| formula | space group | system | theory | remark | result |
|---|---|---|---|---|---|
| Ca3Cu2O5 | Immm, No. 71 | (0 1 0) surface, 7.6 Å film | DFT (PBEsol) | - | D(E) averaged from about 0.2 eV below to about 0.2 eV above E_F 0.350 states/eV per atom |
| Zr2MoAu | P4/mmm, No. 123 | - | HSE06 hybrid DFT | doubtful: it includes the strain energy of another functional's geometry | formation energy -0.35 eV atom⁻¹ |
| Pt3TeSSe4 | P3 | neutral Te-on-Se antisite (site 2 of 2), 27-atom cell | rev-vdW-DF2 | - | D(E) averaged from about 0.4 eV below to about 0.4 eV above E_F 0.318 states/eV per atom |
| Fe4AlSi3 | P4/mmm, No. 123 | Zn incorporated on the Al sublattice (ZnAl), 1 in 4 | MS-B86bl | doubtful: it includes the strain energy of another functional's geometry | energy of substitution 1.61 eV |
| HfTa5Ir10 | P2/m, No. 10 | - | BEEF-vdW | doubtful: it includes the strain energy of another functional's geometry | excess enthalpy over a mechanical mixture of Pbam Hf3Ir5 and Pbam Ta3Ir5 19.11 meV atom⁻¹ |
| Y5Ge3 | P6_3/mcm, No. 193 | K incorporated on the Y sublattice (KY) (8-fold site), 1 in 20 | r2SCAN meta-GGA | - | energy of substitution 2.10 eV |
| Pt2Co3Cu3 | C222, No. 21 | - | DFT (PBEsol) | doubtful: the cell and its end members may not have kept one structure | excess enthalpy over a mechanical mixture of I4/mmm PtCu3 and I4/mmm PtCo3 105.5 meV atom⁻¹ |
| CaW2B6 | Immm, No. 71 | neutral B vacancy (VB) (3-fold site), 27-atom cell | r2SCAN meta-GGA | - | avg. 1NN radial relaxation around the defect (+ outward, − inward) 0.089 angstrom; displacement d_max of the most displaced host atom 0.324 angstrom |